First-principles data

ordered Sc0.125Al0.875N (Cm), point defect C_i, ordered phase of the alloy | DD-RSH-CAM (remark: a lower state may be missing; this method missed its lab check) | upper limit of the stable charge-state range: 4 e | lowest stable defect charge state: -2 e
CuAu-ordered Ga0.5Al0.5As, point defect H_As, ordered phase of the alloy | r2SCAN with HSE06 band edges (remark: a further charge may be stable) | upper limit of the stable charge-state range: 2 e | lowest stable defect charge state: -2 e
B20 ruthenium monosilicide, point defect W_i | r2SCAN with HSE06 band edges (remark: a lower state may be missing; a further charge may be stable; a charge may not be stable; this method missed its lab check) | upper limit of the stable charge-state range: 4 e | lowest stable defect charge state: 2 e
baddeleyite (zirconia), point defect Pd_Zr | r2SCAN with HSE06 band edges (remark: a further charge may be stable) | upper limit of the stable charge-state range: 0.00 e | lowest stable defect charge state: -4 e
beta-gallium oxide, point defect As_Ga, 4i site, CN = 6 (O), mean d = 2.00 Å | r2SCAN with HSE06 band edges (remark: a further charge may be stable) | upper limit of the stable charge-state range: 2 e | lowest stable defect charge state: 0.00 e
ordered Hf0.5Zr0.5O2 (Cmmm), point defect Ti_i | r2SCAN with HSE06 band edges (remark: a lower state may be missing) | upper limit of the stable charge-state range: 4 e
4H-silicon carbide (P63mc), point defect In_Si, 2b site, CN = 4 (C), d_avg = 1.89 Å | HSE (remark: a lower state may be missing; not checked against measurements) | upper limit of the stable charge-state range: 0.00 e | lowest stable defect charge state: -1 e
germanium, point defect Ti_i | r2SCAN with HSE06 band edges (remark: a lower state may be missing; a charge may not be stable; a further charge may be stable; this method missed its lab check) | upper limit of the stable charge-state range: 2 e
hexagonal La2O3 (P-3m1), interstitial Pd | r2SCAN with HSE06 band edges (remark: a further charge may be stable; a lower state may be missing) | upper limit of the stable charge-state range: 4 e | lowest stable defect charge state: 0.00 e
3R-molybdenum disulfide, point defect Na_Mo | HSE | upper limit of the stable charge-state range: 0.00 e
hexagonal molybdenum disilicide, point defect Ru_i | HSE (remark: a lower state may be missing; this method missed its lab check) | upper limit of the stable charge-state range: 0.00 e | lowest stable defect charge state: -2 e
arsenic triselenide (C2/m), point defect Zr_As, 4i site, CN = 6 (Se), mean d = 2.68 Å | r2SCAN+rVV10 with HSE06 band edges (remark: this method missed its lab check) | upper limit of the stable charge-state range: 1 e | lowest stable defect charge state: -1 e